L12 Ni₃Si (100) on top of δ-NbN (100) was studied in r2SCAN+rVV10, where its work of separation equals 3.42 J/m², its shortest distance across equals 2.02 Å and its contact potential equals 2.05 eV.

hexagonal Tc (101̄0) on top of cubic PbS (100) was studied in r2SCAN+rVV10 (remark: this method failed a lab check: work of separation), where its work of separation equals 2.26 J/m².

monoclinic Ni₃Sn₄ (100) on top of tetragonal Hf₃Ge (110) was studied in r2SCAN+rVV10, where its work of separation equals 3.62 J/m², its shortest distance across equals 2.42 Å and its contact potential equals 0.56 eV.

cubic TiW (110) [bcc (110)] on top of cubic TmMg (110) was studied in r2SCAN+rVV10, where its work of separation equals 3.06 J/m², its shortest distance across equals 2.95 Å and its contact potential equals 0.79 eV.

P6422 TaSi2(10-10) on I41/amd Mo2N(101) was studied in r2SCAN+rVV10, where its work of separation equals 5.24 J/m², its shortest distance across equals 2.15 Å and its contact potential equals 0.21 eV.

I4/mmm Mn2Au(001) on Pnma BaCl2(100) was studied in r2SCAN+rVV10 (remark: this method failed a lab check: work of separation), where its work of separation equals 0.58 J/m².

Within r2SCAN+rVV10, Im-3m Nb(110) on P4/mmm PdHg(101) is found to have a work of separation of 3.49 J/m², a shortest distance across of 2.66 Å and a contact potential of 0.05 eV.

cubic ScAl₃ (100) on top of tetragonal Bi₂OS₂ (001) was studied in r2SCAN+rVV10 (remark: this method failed a lab check: work of separation), where its work of separation equals 1.40 J/m².

R-3m RbNdS2(10-14) on F-43m AlSb(110) was studied in r2SCAN+rVV10, where its work of separation equals 0.52 J/m², its shortest distance across equals 2.34 Å and its interface dipole equals -1.69 eV.

orthorhombic KAuO₂ (011) on top of tetragonal NiF₂ (110) was studied in r2SCAN+rVV10, where its work of separation equals 1.63 J/m², its shortest distance across equals 2.01 Å and its interface dipole equals -2.04 eV.

Al(111) on MoSi2(110) (molybdenum disilicide structure) was studied in r2SCAN+rVV10, where its work of separation equals 2.70 J/m², its work of adhesion (at most twice the metal's surface energy) equals 2.06 J/m², its contact angle equals 0 degrees and its spacing equals 2.23 Å.

Within r2SCAN+rVV10, the interface between Au (111) and scheelite-structured SrMoO₄ (001) (remark: this method failed a lab check: a work of adhesion's change between two substrates) is found to have a work of separation of 0.51 J/m², a work of adhesion (at most twice the metal's surface energy) of 0.51 J/m² and a contact angle of 126 degrees.

Within r2SCAN+rVV10, hexagonal YGa₂ (101̄1) on top of CuAl2-type FeSn₂ (100) is found to have a work of separation of 2.18 J/m², a shortest distance across of 2.40 Å and a contact potential of 0.18 eV.

the interface between Pt (111) and lithium metasilicate-structured Li₂SiO₃ (100) was studied in r2SCAN+rVV10 (remark: this method failed a lab check: a work of adhesion's change between two substrates), where its work of separation equals 0.59 J/m², its work of adhesion (at most twice the metal's surface energy) equals 0.59 J/m² and its contact angle equals 136 degrees.

the interface between Au (001) and MnP-structured PtSi (111) was studied in r2SCAN+rVV10, where its work of separation equals 2.33 J/m², its work of adhesion (at most twice the metal's surface energy) equals 2.33 J/m², its contact angle equals 48 degrees and its spacing equals 1.80 Å.

Within r2SCAN+rVV10, tetragonal GeO₂ (100) on top of tetragonal ThOTe (001) is found to have a work of separation of 0.24 J/m², a shortest distance across of 3.27 Å and an interface dipole of 0.43 eV.